crystal & case & method & net Bader charge of one zirconium atom located 3.0 Å from the centre of the defect [e] & net Bader charge of one oxygen atom located 3.1 Å from the centre of the defect [e] & net Bader charge of one zirconium atom located 3.1 Å from the centre of the defect [e] & net Bader charge of one zirconium atom located 3.4 Å from the centre of the defect [e] & average Bader charge of 2 O atoms 3.4 Å from the defect center [e] & average Bader charge of 2 Zr atoms 3.5 Å from the defect center [e] \\
\hline
baddeleyite (O$_{2}$Zr) & hydrogen-vacancy pair (H$_{\mathrm{i}}$–V$_{\mathrm{Zr}}$), defect charge of -3 & r2SCAN & 2.63 & -1.28 & 2.65 & 2.65 & -1.33 & 2.64 \\